{"compound": "amorphous In-Ga-Zn-O (In:Ga:Zn = 1:1:2)", "system": "O atom (bonded to 2 In and 2 Ga; to 1 In and 2 Ga without the defect; 2.98 Å from the defect) at an O vacancy holding one H (charge +1; as H on metal; the missing O was bonded to 1 In and 2 Zn; nearest metals Zn at 1.9 Å, Zn at 1.9 Å, In at 2.8 Å, Ga at 3.2 Å and Ga at 3.4 Å)", "method": "HSE06 on r2SCAN geometries", "remark": "such values missed their lab check; a learned potential made the glass", "¹⁷O quadrupolar coupling constant C_Q [MHz]": -3.43}
{"compound": "amorphous In-Ga-Zn-O (In:Ga:Zn = 5:1:6)", "system": "O atom (bonded to 3 In and 1 Zn; 2.59 Å from the defect) at an O vacancy with one H 2.0 Å away (charge -1; as H on metal; the missing O was bonded to 1 In, 1 Ga and 1 Zn; the metals nearest to the vacant site are Zn at 1.6 Å, Ga at 1.7 Å, In at 2.3 Å, Zn at 3.4 Å and In at 3.4 Å)", "method": "r²SCAN", "remark": "not checked against measurements; a learned potential made the glass; it may ionize in a larger cell; metals trap two of the electrons, and in HSE06 such forms are almost never as stable as charge +1; without the cell's charged background, about 0.2 eV higher per unit of positive charge; with the core hole its sign may differ", "initial-state contribution to the O 1s binding energy shift from the average over O atoms in the defect-free film [eV]": 0.39, "O 1s BE shift (initial state only, same atom, defective minus pristine) [eV]": -0.29}
{"compound": "dissociation of adsorbed TaBr5 into adsorbed TaBr4 and Br on the H-covered, Al-terminated Al3Ta(110) surface (17.2 H nm⁻²)", "system": "lateral cell area: 1.4 nm²", "method": "harmonic transition-state theory on RPBE//rev-vdW-DF2", "remark": "the saddle has no imaginary mode on a rigid slab; the surface itself rearranges; the layer rearranges into a higher form than its reference, and a lower one may exist; the search may have missed a lower arrangement of the layer; may include a further rebuilding of the surface; any barrier to entering the layer is left out; the saddle is mainly another motion than the bond's breaking; may be too fast, as any rise to the separated fragments isn't counted", "log10 of the reactive sticking coefficient at 300 °C, neglecting site blocking by the layer": -8.1}
{"compound": "gallium mononitride", "system": "complex of a Mg-for-Ga substitution and an Al-for-Ga substitution, charge 0, spin 1/2, about C1 symmetry, nucleus: Ga with 4 N at 1.90 to 1.96 Å, 1.9 Å from the atom with the most spin", "method": "r2SCAN on HSE06 geometries", "remark": "may not be the lowest state of this charge; not fully relaxed; the cell is far too small for this state; the isotropic part lacks core polarization; in a test radical the isotropic part was over 25% off the all-electron value", "isotropic hyperfine parameter a(⁶⁹Ga) [MHz]": -27.5, "axial hyperfine coupling constant b of ⁶⁹Ga (with A∥ = a + 2b) [MHz]": 0.91}
{"compound": "amorphous In-Ga-Zn-O (In:Ga:Zn = 5:1:3)", "system": "In atom (neighbours O at 2.09, 2.18, 2.27, 2.28 and 2.38 Å; H at 1.79 Å; nearest metal Zn at 2.95 Å; 1.79 Å from the defect) at an O vacancy with one H 3.0 Å away (charge -1; as H on metal; the missing O was bonded to 1 Ga and 2 Zn; the metals nearest to the vacant site are Ga at 1.6 Å, Zn at 1.7 Å, Zn at 2.0 Å, Zn at 3.0 Å and Zn at 3.2 Å)", "method": "r2SCAN ΔSCF", "remark": "not checked against measurements; a learned potential made the glass; it may ionize in a larger cell; metals trap two of the electrons, and in HSE06 such forms are almost never as stable as charge +1; without the cell's charged background, about 0.2 eV higher per unit of positive charge", "In 3d chemical shift in binding energy, referenced to the average of all In sites in the defect-free film [eV]": -0.44}
{"compound": "gas-phase oxidative-addition pathway from PtCl2(CO) + GeH4 to PtH(GeH3)Cl2(CO)", "method": "r2SCAN-D4 on a saddle from the learned potential OrbMol-v2", "remark": "not checked against measurements; DFT didn't confirm this saddle", "E_el(TS) − E_el(separated reactants) for singlet step 2 of 2 [kJ/mol]": -86.1}
{"compound": "α-aluminum(III) oxide", "system": "Ni-for-Al substitution, charge -2, spin 1/2, about C1 symmetry, nucleus: Al with 6 O at 1.81 to 2.07 Å, 2.76 Å from the atom with the most spin", "method": "PBEsol on HSE06 geometries", "remark": "the sign means little, as η is near 1", "²⁷Al quadrupolar coupling constant [MHz]": 2.77}
{"compound": "orthorhombic hafnium(IV) oxide", "space_group": "Pca21", "system": "W-for-Hf substitution, charge -1, spin 3/2, about C1 symmetry, nucleus: Hf with 7 O at 2.05 to 2.27 Å, 3.4 Å from the atom with the most spin", "method": "DD-PBE0 on HSE06 geometries", "remark": "hardly checked against measurements for such a metal; the electron may be partly the host's own; the isotropic part lacks core polarization", "isotropic hyperfine coupling constant of ¹⁷⁷Hf [MHz]": 7.20, "dipolar ¹⁷⁷Hf hyperfine coupling constant T (A∥ = a_iso + 2T) [MHz]": 0.20}
{"compound": "pristine In0.5Ga0.5As(110)", "system": "etch step *GaF + HF(g) → *GaF-F + H (on 1 As) (HF splitting its H-F bond; once the site has reacted with 1 HF), 1.46 nm² slab model", "method": "r2SCAN+rVV10", "remark": "the alloy is an ordered stand-in", "vibrational zero-point correction to ΔE‡ with respect to the pre-reaction adsorption complex [eV]": -0.14, "ZPE correction to the transition-state energy relative to the separated reactants [eV]": -0.08, "zero-point energy term in the adsorption energy of the pre-reaction complex [eV]": 0.06, "zero-point energy difference, product minus isolated reactants [eV]": -0.01}
{"compound": "fluorinated h-La2O3(0001) with F, rearranged, at 3.3 adsorbed HF per nm²", "system": "A = 1.20 nm² per surface cell", "method": "r2SCAN+rVV10", "remark": "a rebuilt layer, which a real surface needn't reach; from a provisional projection", "mean O–La back-bond ICOHP on the unmodified surface (bonds that stay intact, surface O later lifted and bonded to 1 added H) [eV]": -4.11, "mean ICOHP of unbroken O–La backbonds after surface modification (lifted surface O bound to 1 added H) [eV]": -2.73}
{"compound": "amorphous Ga2O3", "system": "O atom (bonded to 3 Ga; 2.74 Å from the defect) at an O vacancy holding one H (charge +1; as H on metal; the missing O was bonded to 3 Ga; nearest metals Ga at 1.7 Å, Ga at 1.9 Å, Ga at 2.8 Å, Ga at 2.9 Å and Ga at 3.2 Å)", "method": "HSE06 on r2SCAN geometries", "remark": "such values missed their lab check; a learned potential made the glass", "¹⁷O quadrupolar coupling constant C_Q [MHz]": 7.30}
{"compound": "β-trisilicon tetranitride", "system": "complex of a Ti-for-Si substitution and a Mg-for-Si substitution, most stable configuration of each charge state", "method": "HSE06", "remark": "not checked against measurements", "relaxation volume ΔV_rel of the 0 charge state [Å^3]": 13.3, "strain derivative of the formation energy in charge state 0 under tensile biaxial strain in the (001) plane [meV/%]": -493, "minimum ∂E_form/∂ε over orientations, uniaxial tension along [100] with lateral relaxation, charge state 0 [meV/%]": -241, "maximum ∂E_form/∂ε over orientations, uniaxial tension along [100] with lateral relaxation, charge state 0 [meV/%]": -89}
{"compound": "a-InZnO (In:Zn = 1:2)", "system": "Zn atom (bonded to 4 O; 3.41 Å from the defect) at an O vacancy (charge 0; the missing O was bonded to 1 In and 2 Zn; nearest metals Zn at 1.6 Å, Zn at 1.6 Å, In at 1.9 Å, Zn at 3.3 Å and Zn at 3.4 Å)", "method": "HSE06 on r2SCAN geometries", "remark": "such values missed their lab check; a learned potential made the glass", "⁶⁷Zn C_Q [MHz]": -27.9}
{"compound": "Si3Ge (P-4m2) with V on 6.25% of the Ge sites (7.5×10²⁰ cm⁻³)", "system": "ordered alloy, periodic array of neutral dopants, at the undoped r2SCAN lattice, no spin-orbit coupling", "method": "r²SCAN", "remark": "not checked against measurements", "magnetic moment per dopant atom [μB]": 1.04, "spin magnetic moment at the V site [μB]": 1.23, "local magnetic moment on the neighbors of V [μB]": -0.13}
{"compound": "vitreous Si4O5N2", "system": "reaction Si-O + HCl → Si-Cl + H-O of one molecule with one Si-O bond, typical-bond average, N = 3", "method": "PBE0-D3(BJ) on r2SCAN+rVV10 geometries", "remark": "the same calculation in r2SCAN+rVV10 missed its lab check on reaction energies; a learned potential made the glass; many such bonds gave no path; at some sites the attacked bond doesn't fully break", "energy of reaction from the separated gas molecule and glass, negative when energetically favored [eV]": 1.28}
{"compound": "the reaction CH2C(C)O* → CH2CC* + O* on Al/Cu-terminated η2-CuAl(001) (axes b < c < a)", "method": "RPBE//rev-vdW-DF2", "remark": "the surface itself rearranges", "energy barrier for the surface reaction from the adsorbed initial state [eV]": 1.41}
{"compound": "one cadmium atom on an unsupported 1H-MoTe2 monolayer with a pair of tellurium vacancies stacked directly above one another in the two faces", "method": "r2SCAN+rVV10", "remark": "this method missed its lab check; at its deepest site the atom has taken the place of one Mo, which it pushed off", "E_b at the lowest-energy site, relative to the free atom (positive = bound) [eV]": 0.83, "adsorption energy at the most stable site relative to bulk Cd, negative if more stable than the bulk [eV]": 0.50, "energy at the most stable site relative to an adatom on the pristine sheet [eV]": -0.58}
{"compound": "clean TiN(100)", "system": "one impact of a neutral 50 eV Ar atom, incident at 75° from the normal, on a line that passes 1.63 Å from N at the top and 1.45 Å from Ti 0.2 Å below the top, slab at 0 K, at the moment of the greatest force on the projectile", "method": "RPBE on r2SCAN geometries", "remark": "not checked against measurements; one trajectory, not a mean", "potential energy referenced to the undisturbed surface and a distant projectile [eV]": 3.94}
{"compound": "amorphous In-Ga-Zn-O (In:Ga:Zn = 3:1:1)", "system": "O atom (bonded to 2 In and 1 Ga; 3.75 Å from the defect) at interstitial H (charge -1; as a hydroxyl; nearest metals Ga at 2.5 Å, In at 2.6 Å, In at 2.7 Å, Zn at 2.8 Å and In at 2.8 Å)", "method": "r²SCAN", "remark": "not checked against measurements; a learned potential made the glass; it may ionize in a larger cell; metals trap two of the electrons, and in HSE06 such forms are almost never as stable as charge +1; without the cell's charged background, about 0.2 eV higher per unit of positive charge; with the core hole its sign may differ", "initial-state contribution to the O 1s binding energy shift from the average over O atoms in the defect-free film [eV]": 0.01, "O 1s BE shift (initial state only, same atom, defective minus pristine) [eV]": -0.05}
{"compound": "Ru diffusion along the Σ5 (001) twist grain boundary in fcc Rh", "method": "r²SCAN", "remark": "this method missed its lab check; may depend on the cell's width; not relaxed in its magnetic state", "activation energy in the easiest direction minus the bulk value [eV]": -1.80, "activation energy of the triple product sδD_gb minus that of bulk diffusion (easiest direction) [eV]": -1.88}
{"compound": "one argon atom introduced into the amorphous Ti35Si22N43 structure", "system": "mean of the model structures", "method": "r²SCAN", "remark": "not checked against measurements; a most stable site has a host atom moved to another place, and a lower one may have been missed; leaves out a cell with no converged saddle; a learned potential made the glass", "zero-point correction to the activation energy of diffusion [eV]": 0.00}
{"compound": "the reaction MoO(PhMe)* → MoO* + PhMe* on Mo(110)", "method": "harmonic transition-state theory on optB88-vdW//rev-vdW-DF2", "remark": "the same calculation in rev-vdW-DF2 missed its lab check on barriers; an adsorbate's ring lies on the surface, and has nearly left its metal; the saddle has no imaginary mode on a rigid slab", "log10 of the rate constant of the forward reaction in s⁻¹ at 200 °C": 4.0, "log10 of the rate constant of the forward reaction in s⁻¹ at 300 °C": 5.6, "log10 of the rate constant of the forward reaction in s⁻¹ at 400 °C": 6.7}
{"compound": "Ti2AlN", "space_group": "P63/mmc", "system": "O trapped at a vacancy of N, O next to 6 Ti, including the vacancy's formation, O taken from H2O with release of H2, removed N referred to the pure element", "method": "RPBE on rescaled r2SCAN geometries", "remark": "not checked against measurements", "solution energy E_sol excluding zero-point energy [eV]": 1.21, "solution energy E_sol with r²SCAN ZPE [eV]": 1.00}
{"compound": "MoI4* + H* ⟶ MoI3* + HI* over the Si-terminated tetragonal-phase MoSi2(112) slab precovered with 7.3 H atoms per nm²", "system": "lateral cell area: 1.24 nm²", "method": "harmonic transition-state theory on optB88-vdW//rev-vdW-DF2", "remark": "the same calculation in rev-vdW-DF2 missed its lab check on clean surfaces' barriers; the surface itself rearranges; the layer rearranges into a higher form than its reference, and a lower one may exist; it may split as it lands; only an estimate, as no saddle converged; may be too fast, as any rise to the separated fragments isn't counted", "common logarithm of the rate constant of the forward reaction in s⁻¹ per site, at 200 °C and unit coverages": -6.9, "common logarithm of the rate constant of the forward reaction in s⁻¹ per site, at 300 °C and unit coverages": -3.4, "common logarithm of the rate constant of the forward reaction in s⁻¹ per site, at 400 °C and unit coverages": -1.0}